HSE06 run on c-Si, substitutional gold atom adjacent to interstitial fluorine, charge 0, spin 1, about Cs symmetry, nucleus: Si with 4 Si at 2.35 to 2.37 Å, 3.83 Å from the atom with the most spin, mean of 2 alike (remark: the ground state is unsure) finished: net unpaired spin inside the atomic Voronoi polyhedron = 0.010 electrons, s-projected spin magnetization within the atom's PAW sphere = 0.002 electrons, spin-up minus spin-down p occupation in the atom's PAW sphere = 0.001 electrons, d-projected spin magnetization within the atom's PAW sphere = 0.001 electrons